Sr<sub>4</sub>In<sub>3</sub> (#148); DFT (r2SCAN); clean-limit London penetration depth (r2SCAN, with any spin-orbit correction): 109 nm; clean-limit coherence length (r2SCAN, with any SOC correction): 345 nm; λ⟨ω²⟩ (r2SCAN, with any SOC correction): 38 meV²; logarithmic average phonon frequency ω<sub>log</sub> in r2SCAN, including any spin-orbit correction: 5.7 meV; clean-limit depairing current density: 2.47 MA/cm²
CuAg<sub>7</sub> (#123); DFT (r2SCAN); middle principal plasma frequency normalised by the highest: 1; solar absorption efficiency of a flat surface: 10 %; Q<sub>LSP</sub> (−ε′/ε″) at 1064 nm: 10.18; reflectance R at λ = 1064 nm: 98 %; ΔR between polarizations at 1064 nm: 0 points
Ba<sub>4</sub>Ag<sub>3</sub>Mn<sub>2</sub>O<sub>4</sub>S<sub>4</sub> (#72); DFT (r2SCAN); bulk modulus: 77 GPa
FeCo<sub>4</sub>Al<sub>3</sub> (#229); r²SCAN, at 300 K with vibrations; r2SCAN volume at 300 K including vibrational effects: 11.41 A^3/atom
calcium cyanamide (#166); DFT (r2SCAN); bulk modulus: 75 GPa
3R-ZrCl2 (R3m); perturbation theory (r²SCAN); ε<sub>inf</sub> specified in the AMSET settings: 8.9
CuPtSbS<sub>3</sub> (#19); DFT (r2SCAN); BTE-calculated LTC along the a axis at 300 K using r2SCAN: 2.03 W m⁻¹ K⁻¹; b-axis κ<sub>l</sub> at T = 300 K obtained by solving the BTE with the r²SCAN functional: 3.93 W m⁻¹ K⁻¹; c-axis phonon thermal conductivity κ<sub>ph</sub> at T = 300 K (Boltzmann transport equation, r²SCAN meta-GGA): 2.25 W m⁻¹ K⁻¹; cutoff MFP giving half of the total lattice thermal conductivity at 300 K by the BTE with the r2SCAN meta-GGA: 57.5 nm; isotopically pure average lattice thermal conductivity at 300 K (r2SCAN, BTE): 2.76 W m⁻¹ K⁻¹; proportion of heat-carrying phonon scattering due to four-phonon interactions in an r2SCAN BTE calculation at 300 K: 15.1 %
MnFe<sub>2</sub>Sn<sub>3</sub> (#65); DFT (r2SCAN); bulk modulus: 67 GPa
Tl<sub>2</sub>MgSnTe<sub>4</sub> (#121); r²SCAN+rVV10; BTE-calculated LTC along the a axis at 300 K using r2SCAN: 0.28 W m⁻¹ K⁻¹; b-axis κ<sub>l</sub> at T = 300 K obtained by solving the BTE with the r²SCAN functional: 0.28 W m⁻¹ K⁻¹; c-axis phonon thermal conductivity κ<sub>ph</sub> at T = 300 K (Boltzmann transport equation, r²SCAN meta-GGA): 0.57 W m⁻¹ K⁻¹; cutoff MFP giving half of the total lattice thermal conductivity at 300 K by the BTE with the r2SCAN meta-GGA: 3.9 nm; isotopically pure average lattice thermal conductivity at 300 K (r2SCAN, BTE): 0.38 W m⁻¹ K⁻¹; proportion of heat-carrying phonon scattering due to four-phonon interactions in an r2SCAN BTE calculation at 300 K: 28.6 %
Ca<sub>5</sub>Ga<sub>2</sub>As<sub>6</sub> (#55); DFT (r2SCAN); BTE-calculated LTC along the a axis at 300 K using r2SCAN: 2.08 W m⁻¹ K⁻¹; b-axis κ<sub>l</sub> at T = 300 K obtained by solving the BTE with the r²SCAN functional: 1.96 W m⁻¹ K⁻¹; c-axis phonon thermal conductivity κ<sub>ph</sub> at T = 300 K (Boltzmann transport equation, r²SCAN meta-GGA): 3.82 W m⁻¹ K⁻¹; cutoff MFP giving half of the total lattice thermal conductivity at 300 K by the BTE with the r2SCAN meta-GGA: 21.1 nm; isotopically pure average lattice thermal conductivity at 300 K (r2SCAN, BTE): 2.64 W m⁻¹ K⁻¹; proportion of heat-carrying phonon scattering due to four-phonon interactions in an r2SCAN BTE calculation at 300 K: 5.7 %
Bi<sub>3</sub>WO<sub>7</sub> (#5); r²SCAN+U; magnetic moment: 0.00 μB per atom
Na<sub>13</sub>Cd<sub>2</sub> (1 -2 1) (#2); r²SCAN+rVV10; surface energy: 0.29 J/m²
Ti2NbPd (Fm-3m); DFT (r2SCAN); E<sub>form</sub>: -0.25 eV/atom
Ag2CuFeO4 (P2/m); Boltzmann equation in r²SCAN+U; proportion of κ<sub>lat</sub> due to intermode phonon tunnelling at 300 K (Boltzmann transport, r²SCAN+U): 1.05 %; r2SCAN+U BTE mode-averaged phonon linewidth normalized by frequency at 300 K: 1.27 %
alpha-praseodymium metaborate; r²SCAN+rVV10; mass density: 4.38 g/cm3; formation energy ΔE<sub>cp</sub> relative to the most competing phases: 10 meV/atom
Ag<sub>2</sub>HgSiSeS<sub>3</sub> (#31); hybrid DFT (HSE06); theoretical band gap E<sub>g</sub>: 1.42 eV